2H-YCuO2 (space group P63/mmc), -4.5% biaxial strain in the (0001) plane, other dimensions held; mBJ; average electron effective mass 0.85 m_e
C2H4P4 (space group Cc), at 3 GPa; rVV10; average electron effective mass 0.56 m_e
LaScAl2O6 (space group P4/mmm, no. 123), +2.25% shear strain between [100] and [001]; mBJ; average electron effective mass 1.29 m_e
BaAs2O6 (space group C2/c, no. 15), +1.5% uniaxial strain along [001], other dimensions held; r2SCAN; average electron effective mass 0.51 m_e
m-zirconium(IV) oxide, +4.5% shear strain between [100] and [010]; r2SCAN (remark: doubtful: the k-points may have missed a band edge, or a crossing of bands); average electron effective mass 1.62 m_e
SrAg2S2 (space group I41/amd), -0.75% uniaxial strain along [100]; r2SCAN (remark: doubtful: the result may have an error that comes from the set-up or the analysis); average electron effective mass 0.34 m_e
Y3NbO7 (space group Cmcm, no. 63); r2SCAN (remark: doubtful); average electron effective mass 1.92 m_e
C4H9PO4S (space group Pc), +3% uniaxial strain along [001], other dimensions held; r2SCAN+D3(BJ) (remark: doubtful); average electron effective mass 3.43 m_e
Ga3Al5PAs7 (space group R3m, no. 160); MVS; average electron effective mass 0.34 m_e
Na2Li2MgZnTe4 (space group Cm, no. 8), +3.6% uniaxial strain along [010]; HSE06; average electron effective mass 0.19 m_e
C17H15NO4 (space group P1, no. 1); HSE06+D3(BJ); average electron effective mass 4.02 m_e
RbMoO3Cl (space group P21/m, no. 11); HSE06 (remark: doubtful); average electron effective mass 5.98 m_e
CaO (burnt lime) (space group Pm-3m, no. 221), at 6 GPa; HSE06; average electron effective mass 0.57 m_e [observed: CaO (phase not stated) at ambient pressure: electron mass = 0.68 m_e (700 to 800 K, polaron, Hall mobility)]
cubic monocalcium silicate perovskite, at 6 GPa; LDA; average electron effective mass 0.44 m_e
C18H4I4N4S4 (space group P-1, no. 2); MS1 (remark: doubtful); average electron effective mass 1.89 m_e
C18H18Cl2N2O2 (space group P-1, no. 2), -3% biaxial strain in the (010) plane, other dimensions held; rVV10 (remark: doubtful); average electron effective mass 3.28 m_e